[HSE06] SiO2/Si0.75Ge0.25(001) strained to Si, Ge atom (bonded to 3 Si at 2.42 to 2.58 Å; 2.0 Å from the defect's centre; 6.3 Å into the Si0.75Ge0.25 from the interface) at a Ge vacancy (charge 0; 7.7 Å into the Si0.75Ge0.25 from the interface) in a stack (remark: one small model of the interface; the alloy is an ordered stand-in): q_IAO(Ge) in the ground state = -0.06 e
[LAK on r2SCAN geometries] amorphous-phase Ga2O3, O atom (bonded to 3 Ga; 3.76 Å from the defect) (the lower in coupling of 2 such) at interstitial H (charge +1; as a hydroxyl; nearest metals Ga at 2.4 Å, Ga at 2.4 Å, Ga at 2.6 Å, Ga at 2.7 Å and Ga at 3.4 Å) (remark: such values missed their lab check; a learned potential made the glass): ¹⁷O QCC (C_Q) = 4.46 MHz
[r2SCAN] amorphous gallium zinc oxide with an atomic Ga:Zn ratio of 2:1, O atom (bonded to 1 Ga and 3 Zn at 1.88 to 2.47 Å), melt-quench model no. 3, without defects (remark: such values missed their lab check; a learned potential made the glass): ¹⁷O QCC (C_Q) = 3.34 MHz, η (EFG) = 0.76
[r2SCAN-D4//ωB97X-D3(BJ)] protonolysis reaction TiHF3(g) + H2(g) → TiH2F2(g) + HF(g) (remark: the same calculation in ωB97M-V missed its lab check on transition metals' reaction enthalpies): ΔH_rxn at 298 K = 224.5 kJ mol⁻¹
[r2SCAN] amorphous indium gallium zinc oxide with an atomic ratio of In:Ga:Zn = 2:3:1, O atom (bonded to 1 In and 3 Ga; to 1 In and 2 Ga without the defect; 2.55 Å from the defect) at an O vacancy with one H 5.5 Å away (charge +1; as H on metal; the missing O was bonded to 1 In and 2 Ga; the metals nearest to the vacant site are Ga at 1.8 Å, Ga at 2.1 Å, In at 2.3 Å, Ga at 2.8 Å and Ga at 3.3 Å) (remark: not checked against measurements; a learned potential made the glass; without the cell's charged background, about 0.2 eV higher per unit of positive charge; with the core hole its sign may differ): ΔEB(O 1s, initial state) with respect to the pristine-film O average = 0.17 eV, initial-state ΔBE(O 1s) vs. the same atom without the defect = 0.24 eV
[DD-r2SCAN] hexagonal lanthanum oxide [P-3m1], germanium-germanium pair (Ge_La–Ge_La), ground-state configuration in each charge state (remark: not checked against measurements): lowest principal elastic dipole moment at charge 0 (positive sign: defect expands the lattice) = -18.3 eV, intermediate principal elastic dipole component, charge 0 (sign convention: positive = expansive) = -13.1 eV, largest principal value of the elastic dipole tensor in charge state 0 (positive for lattice expansion) = 2.2 eV
[ωB97X-D3(BJ)] intermediate of the gas-phase ligand exchange Sc(MeCp)3 + AlCl3 → Sc(MeCp)2Cl + Al(MeCp)Cl2, spin multiplicity 1, containing both the breaking and the forming bonds: length of the Sc–C bond that is cleaved in the reaction = 2.65 angstrom, Sc–C Mayer BO (bond cleaved in the reaction) = 0.42, length of the Al–Cl bond that is cleaved in the reaction = 2.22 angstrom, Al–Cl Mayer BO (bond cleaved in the reaction) = 0.75, Sc–Cl separation for the bond created by the reaction = 2.57 angstrom, Mayer bond order (MBO) of the Sc–Cl bond created during the reaction = 0.53
[r2SCAN+rVV10] stepped silicon (001)-(2×1) surface, nonrebonded SB edge structure, all other surface sites capped by H, reaction Si3H8(g) → SiH(SiH3)2* + H* (dissociative adsorption) at two neighbouring atoms of a step's edge (bare Si and bare Si), 4.73 nm² slab cell (remark: its electronic state is in doubt): TS distance between the two Si atoms that become bonded = 4.92 angstrom, transition-state interatomic distance of the H–Si bond made in the reaction = 1.62 angstrom, transition-state interatomic distance of the Si–H bond broken in the reaction = 2.00 angstrom, lower bound on ν‡ (imaginary mode, absolute value) = 379 cm⁻¹
[r2SCAN+rVV10 on rescaled rev-vdW-DF2 geometries] outward diffusion of nitrogen at the ferromagnetic Ni(111) surface, 2 N adatoms per cell (4.2 nm⁻²), the most weakly bound one resurfacing from its preferred site at most 2.15 Å deep to its preferred surface site while the rest remain adsorbed (remark: not checked against measurements; the saddle leads to a state with another adatom moved): overall classical barrier height (ZPE excluded) = 0.42 eV
[r2SCAN with HSE06 band edges] luzonite Ga0.75Al0.25As [P-43m], chlorine-for-arsenic substitution, chemically ordered alloy: (+2/0) transition level above the valence band = 1.14 eV, (+2/0) transition level below the conduction band = 0.53 eV
[PBEsol on r2SCAN+rVV10 geometries] shorted capacitor of wurtzite Al0.67Sc0.33N (0001) on Pt(111) and under W-ended WN(0001), 8 cation planes thick, ordered alloy with zigzag chains of the rarer cation, fcc Pt and NiAs-type WN strained to fit the film, abrupt single-domain model, polarized toward the top interface (remark: not checked against measurements): out-of-plane electric field E_film (negative if opposed to the polarization P) = -1.7 MV/cm
[PBEsol at r2SCAN's lattice] gallium nitride, aluminum-silicon pair (Al_Ga–Si_Ga), charge +1, Cs symmetry, local vibrational mode: the highest of 9 found about its light atoms, mainly a stretch of N-Si (remark: further local modes may be missing; may lie within the host's longitudinal optical band): harmonic vibrational wavenumber = 759 cm⁻¹
[RPBE on rescaled r2SCAN geometries] dititanium nitride [P42/mnm], phosphorus trapped by the titanium vacancy (remark: not checked against measurements; the lowest interstitial has a host atom off its site, which may take a high barrier to reach; in the undisturbed crystal it would dissolve less, bind to vacancies more strongly and perhaps move faster): common logarithm of the vacancy content per matrix atom that puts half of the P in P–vacancy complexes at 100 °C = -17.6, common logarithm of the vacancy content per matrix atom that puts half of the P in P–vacancy complexes at 400 °C = -10.0, common logarithm of the vacancy content per matrix atom that puts half of the P in P–vacancy complexes at 800 °C = -6.5
[rev-vdW-DF2] a-InGaZnO4 terminated by OH at an areal density of 6.9 nm⁻², band of the Ga-O stretch of OH bonded to Ga and Ti (one mode per cell) at the reacting site after the step O-H* + TiCl4 → O-TiCl3* + HCl, lateral cell size 1.2 nm² (remark: such values missed their lab check in r2SCAN+rVV10; one small patch, and a learned potential made the glass; the product may have lower forms): ω_harm = 467 cm⁻¹
[r2SCAN] amorphous indium zinc oxide with an atomic In:Zn ratio of 2:1, In atom (bonded to 5 O; 2.61 Å from the defect) at interstitial H (charge +1; as a hydroxyl; nearest metals Zn at 2.4 Å, In at 2.6 Å, In at 2.8 Å, In at 2.8 Å and In at 3.4 Å) (remark: not checked against measurements; a learned potential made the glass; includes a lasting rearrangement of the glass; without the cell's charged background, about 0.2 eV higher per unit of positive charge; with the core hole its sign may differ): ΔEB(In 1s, initial state) with respect to the pristine-film In average = 0.23 eV, initial-state ΔBE(In 1s) vs. the same atom without the defect = 0.22 eV
[ωB97M-V//r2SCAN+rVV10] octafluorocyclobutane adsorbed on amorphous HfO2 with 6.7 F per nm², intact molecule, surface coverage 0.84 nm^-2 (remark: not checked against measurements; one small patch, and a learned potential made the glass; the surface is metastable, as it has a lower form): electronic adsorption energy ΔE_ads, exothermic negative = -0.72 eV
[HSE06 on r2SCAN geometries] amorphous indium zinc oxide with an atomic In:Zn ratio of 5:1, O atom (bonded to 3 In; 3.62 Å from the defect) at interstitial H (charge +1; as a hydroxyl; nearest metals Zn at 2.5 Å, Zn at 2.5 Å, In at 2.7 Å, In at 2.7 Å and In at 2.8 Å) (remark: such values missed their lab check; a learned potential made the glass): ¹⁷O QCC (C_Q) = 4.70 MHz
[HSE06 on r2SCAN geometries] amorphous indium zinc oxide with an atomic In:Zn ratio of 1:5, Zn atom (bonded to 4 O at 1.91 to 2.04 Å) (the higher in coupling of 2 such), melt-quench model no. 3, without defects (remark: such values missed their lab check; a learned potential made the glass): ⁶⁷Zn quadrupole coupling C_Q (eQV_zz/h) = 23.9 MHz
[RPBE//r2SCAN+rVV10] pristine bixbyite In2O3(111), etch step *OH + *OH → *O + H2O(g) (H2O forming from OH and a neighbouring OH; once the site has reacted with 2 HF), periodic slab with a lateral area of 1.78 nm² (remark: not checked against measurements; a better way to the gas may need less; the product is barely a minimum): E_des of the gaseous product = 0.67 eV
[PBEsol] α-cristobalite SiO2(101) surface with 4.9 single silanol groups per nm², band of the bend of CH bonded to two C and Ru (mixed with the skeletal bend at CH bonded to two C and Ru; the 6th highest in wavenumber of 6 such; 5 modes per cell) at the reacting site after the step O-H* + RuCpEt(CO)2 → O-Ru(C5H5)(CO)2* + C2H6, lateral cell size 1.6 nm² (remark: not checked against measurements; the product may have lower forms): per-cell infrared absorption intensity for light polarized normal to the surface = 12 km/mol
[HSE06 on r2SCAN geometries] amorphous indium gallium zinc oxide with an atomic ratio of In:Ga:Zn = 1:2:1, O atom (bonded to 2 In, 1 Ga and 1 Zn; 2.89 Å from the defect) at an O vacancy (charge +2; the missing O was bonded to 1 In, 2 Ga and 1 Zn; nearest metals In at 2.2 Å, Ga at 2.3 Å, Ga at 2.3 Å, Zn at 2.4 Å and Ga at 3.2 Å) (remark: such values missed their lab check; a learned potential made the glass; includes a lasting rearrangement of the glass): ¹⁷O QCC (C_Q) = 3.67 MHz
[r2SCAN] amorphous indium gallium oxide with an atomic In:Ga ratio of 1:1, O atom (bonded to 1 In and 2 Ga; 2.82 Å from the defect) at an O vacancy holding one H (charge +1; as H on metal; the missing O was bonded to 1 In and 2 Ga; nearest metals Ga at 1.6 Å, In at 2.2 Å, Ga at 2.8 Å, In at 3.4 Å and Ga at 3.6 Å) (remark: not checked against measurements; a learned potential made the glass; includes a lasting rearrangement of the glass; without the cell's charged background, about 0.2 eV higher per unit of positive charge; with the core hole its sign may differ): ΔEB(O 1s, initial state) with respect to the pristine-film O average = 0.30 eV, initial-state ΔBE(O 1s) vs. the same atom without the defect = 0.16 eV
[DD-PBE0 on HSE06 geometries] diamond (carbon), substitutional technetium, charge +1, spin 1, about Td symmetry, nucleus: C with 4 C at 1.54 to 1.56 Å, 2.96 Å from the atom with the most spin, mean of 12 alike: ¹³C Fermi contact term a = -0.80 MHz, axial component b of the carbon-13 hyperfine tensor (A∥ = a + 2b) = 0.69 MHz, Voronoi atomic spin population ρ = 0.000 electrons
[r2SCAN] cadmium telluride [F-43m], uniaxial strain ⊥ (100), zero transverse strain (remark: on a k-mesh that may miss the band edges): calculated band-gap energy at 0% tensile elongation = 1.16 eV, calculated band-gap energy at 1.2% tensile elongation = 1.11 eV, calculated band-gap energy at 3% tensile elongation = 1.03 eV, calculated band-gap energy at 6% tensile elongation = 0.90 eV, calculated band-gap energy at 9% tensile elongation = 0.76 eV, calculated band-gap energy at 12% tensile elongation = 0.62 eV
[r2SCAN] cobalt at the coincidence-lattice interface between the (111) face of Ir and the (001) face of TiN, interfacial solute density of one atom per 1.02 nm², 16:11 surface cells in coincidence at 4.3°, TiN side strained by 3.6% and 0.3% (remark: not checked against measurements; an idealized interface, with no sites tried inside the TiN): ΔE_seg for the most stable segregation site, bulk Ir substitutional reference (negative = attractive) = -0.17 eV
[r2SCAN+rVV10//rev-vdW-DF2] Ru(C6H6)(tmm) adsorbed on Ru(0001) precovered with 10.1 O per nm², 1.59 nm² cell, tmm: trimethylenemethane (remark: the same calculation in rev-vdW-DF2 missed its lab check on clean surfaces): adsorbate binding energy (negative = attractive) = -1.38 eV, ΔE_ads relative to the clean surface (positive = weaker adsorption) = 0.71 eV
[r2SCAN on HSE06 geometries] m-zirconia, scandium-vacancy pair (Sc_Zr–V_O), charge 0, spin 1/2, on the O site with 3 Zr at a mean 2.09 Å, about C1 symmetry, nucleus: Zr with 7 O at 2.06 to 2.27 Å, 3.4 Å from the atom with the most spin (remark: not checked against measurements): ⁹¹Zr quadrupole coupling constant CQ = -26.7 MHz
[r2SCAN+rVV10] Sb3 cluster on Ir(111), most stable flat-lying geometry: shortest Sb-Sb distance in the cluster = 3.48 angstrom, minimum distance to surface Ir atoms = 2.58 angstrom, Σq_Bader over the cluster atoms = 1.62 e, Hirshfeld net spin population N↑ − N↓ of the cluster = 0.0 μB, cluster adhesion energy referenced to the unrelaxed gas-phase cluster in its supported shape (positive means bound) = 12.33 eV
[HSE06] α-Al2O3 [R-3c], La on Al's site next to interstitial H, charge 0, spin 1/2, about C1 symmetry, nucleus: La with 9 O at 2.14 to 2.89 Å and 1 H at 2.82 Å, part of the defect, 2.82 Å from the atom with the most spin (remark: this charge is never the stable one): Voronoi atomic spin population ρ = -0.003 electrons, d contribution to the site's PAW-sphere spin magnetisation = -0.002 electrons, f-orbital spin population in the atom's PAW sphere = -0.001 electrons
[B2GP-PLYP-D3(BJ)//ωB97X-D3(BJ)] gas-phase dissociative ionization e⁻ + GaCl2(SMe) → GaCl2 + SMe⁺ (rearranged) + 2 e⁻ (remark: not checked against measurements): 0 K thermochemical threshold energy = 11.19 eV
[LDA on r2SCAN+rVV10 geometries] unsupported (011) nanosheet comprising 8 cationic layers of orthorhombic Pbcn-Hf0.5Zr0.5O2, Miller indices referred to a 4.9 × 5.7 × 5.2 Å cell, alternating Hf and Zr planes, 2 H2O adsorbed per 38 Å² cell on each surface (remark: the same calculation in r2SCAN+rVV10 missed its lab check; it may have no barrier to the lower form; only metastable): surface energy σ (mean of both faces, relative to the crystal and free H2O at 0 K) = 0.2 J m⁻², ΔE per adsorbed H2O with respect to the clean film (negative when adsorption is favored) = -1.866 eV
[PBEsol] rock-salt phase of Al0.67Sc0.33N containing 8.33 at.% Zn (cation basis) and 8.33 at.% O (anion basis), no applied stress, one SQS realization with cell contents Al28Sc16Zn4N44O4 (remark: the same calculation in r2SCAN+rVV10 missed its lab check): ΔE relative to wurtzite = 58.6 meV per formula unit